DFT results

| Formula | Space group | Functional | Calculated excess of the optical onset over the energy gap [eV] | Energy at which direct absorption first reaches 10 per micrometre [eV] | Coefficient of direct absorption for 589 nm light [per μm] | Photovoltaic efficiency limit of a 0.5 μm film from direct optical transitions [%] |
|---|---|---|---|---|---|---|
| tetragonal PuP₂S₆ | P4₂/m, No. 84 | r2SCAN+rVV10 shifted to the HSE06 gap | 0.09 | 1.74 | 16 | 30.6 |